Simulation summary

According to r2SCAN, N_O in amorphous In-Ga oxide (In:Ga = 1:5) (at an O site originally bonded to Ga at 1.84 Å, Ga at 1.85 Å, Ga at 2.14 Å, Fermi level at the conduction band minimum, against ½N2 and ½O2) (remark: a learned potential made the glass; not checked against measurements, and a related check on crystals missed; a single hole may be bound too weakly; one site in one model) has a defect formation energy, q = 0 of 4.28 eV.
At the CCSD(T)//ωB97X-D3(BJ) level, the gas-phase reaction of RhCl(PF3) with H2S giving the oxidative-addition product RhH(SH)Cl(PF3) (remark: the same calculation in ωB97M-V missed its lab check on activation energies; its basis overbinds saddles with such heavy atoms, so the barrier is probably too low) shows a ΔH‡(298 K) relative to separated reactants on the triplet surface of 8.1 kJ/mol.
According to LC-ωPBE-D3(BJ)/SMD//B3LYP-D4, the breaking of the Ga-P bond in a cluster model of GaP, Ga(OH)2(H2O)-PH2, on reaction with HF in the aqueous phase (3 further explicit waters, etchant at 1 mol/L, direct path with no adduct) (remark: this method missed its lab check; the metal has fewer neighbors than in many solids, so may react far more easily than its film; the metal may hold too few waters; ωB97M-V's barriers on metals are below measured ones) has a ΔG‡(25 °C, largest rise from reactants or any earlier minimum, incl. off-path) of 60.4 kJ/mol and a log10 of the reaction rate per bond in 1/s from the Eyring equation at 25 °C with 1 M etchant of 2.2.
At the HISS level, Mg on Si's site next to Si on C's site in 4H-SiC in P63mc (on the quasi-cubic site of C and the quasi-cubic site of Si, net spin 1 μB at charge +1 and 0 μB at charge 0, in a metastable form at charge +1) (remark: one charge is never the lowest (negative U); such values missed their lab check) shows a free-to-bound emission linewidth at 0 K (electron capture in charge state +1) of 0.33 eV.
According to PBEsol on r²SCAN+rVV10 geometries, (001)-oriented polar orthorhombic Hf0.5Zr0.5O2 (space group Pca2_1) between short-circuited titanium-terminated TiN(111) electrodes (8 cation planes thick, ordered alloy, rock-salt TiN strained to fit the film, abrupt single-domain model, polarization counted from cubic fluorite, with Zr in place of all the outermost cations at its top interface) (remark: not checked against measurements) has an energy difference between polarization states (up minus down) of 0.10 J/m^2.
At the rev-vdW-DF2//r²SCAN+rVV10 level, the ligand transfer F* + HCOOH → HCOO* + HF, which hands HCOO to a top Zr atom (originally bonded to 5 F and 3 O) on m-ZrO2(-111) fluorinated to 18.0 F per nm² (1.33 nm² cell) (remark: not checked against measurements; the starting site has a lower form; the surface is metastable, as it has a lower form) shows a pre-reaction adsorption energy, negative for a bound state of -1.02 eV, a reaction energy with products still adsorbed, relative to the separated reactants of -0.19 eV and a ΔE_rxn (separated reactants → separated products, lowest-energy surface configuration found) of -0.34 eV.
According to rev-vdW-DF2, a single N_Ti substitution 0.2 Å below the (100) surface of TiN (N relaxes off the site) (remark: metastable, as the impurity lies over 1 eV lower away from the site) has a N–Ti nearest-neighbour distance of 2.15 Å.
At the HSE06 on r²SCAN geometries level, a Ga atom (bonded to 5 O; 2.53 Å from the defect) at interstitial H (charge -1; as a hydroxyl; nearest metals Ga at 2.4 Å, Ga at 2.5 Å, Ga at 2.7 Å, Ga at 3.3 Å and Ga at 3.3 Å) in amorphous Ga2O3 (remark: such values missed their lab check; a learned potential made the glass; metals trap two of the electrons; includes a lasting rearrangement of the glass) shows a ⁷¹Ga C_Q of -17.4 MHz.
At the LAK on r²SCAN geometries level, an In atom (with a share of the trapped electrons; neighbours O at 2.12, 2.16, 2.24 and 2.29 Å; nearest metal In at 3.07 Å; 1.69 Å from the defect) at an O vacancy (charge 0; the missing O was bonded to 4 In; nearest metals In at 1.7 Å, In at 1.9 Å, In at 2.3 Å, In at 2.4 Å and Ga at 3.5 Å) in amorphous InGaO_x (In/Ga = 2/1) (remark: such values missed their lab check, which had only other elements; a learned potential made the glass; it may ionize in a larger cell) shows a QCC C_Q for In-115 of 173 MHz and a quadrupolar asymmetry of 0.71.
According to harmonic transition-state theory on RPBE//rev-vdW-DF2, the reaction Si3H8* → SiH3SiH2* + SiH3* on Si-terminated TaSi2(10-12) precovered with 7.9 Br per nm² (1.53 nm² cell) (remark: the surface itself rearranges; an adsorbed state may be short-lived; the layer has a lower arrangement that the search missed; the layer rearranges into a higher form than its reference, and a lower one may exist; may include a further rebuilding of the surface; only an estimate, as no saddle converged) has a log10 of the reverse rate coefficient in s⁻¹ per surface site at 300 °C, for unit coverages of the reacting species of 3.0.
According to HSE06-D3(BJ)//r²SCAN+rVV10, the etch step (*O)SiF3 + HF(g) + NH3(g) → *OH + NH3(g) + SiF4(g) (HF breaking the last Si-O back bond, with NH3 as the proton's relay; once the site has reacted with 2 HF) on hydroxylated α-cristobalite SiO2(101) with 4.9 single silanols per nm² (1.63 nm² cell) (remark: not checked against measurements) has a reaction energy from the separated reactants to the separated products of -0.07 eV, a reaction energy with products still adsorbed, relative to the separated reactants of -0.92 eV and a desorption energy of the two gaseous products together of 0.85 eV.
At the RPBE ΔSCF on r²SCAN+rVV10 geometries level, a surface Ni atom (bonded to 6 Si, and to Ru of the adsorbate; 1.3 Å below the adsorbate-free surface's top heavy atom) beside intact adsorbed RuCp2 on bare NiSi (010) substrate (Pnma axes, b < a, c) (coverage 0.89 per nm²) (remark: its lab check passed, but had no case like this; the thin slab distorts; the surface is metastable, as it has a lower form; partly dissociated, with a bond stretched by over 18%) shows a Ni 2p3/2 binding energy shift relative to the substrate peak of -0.35 eV.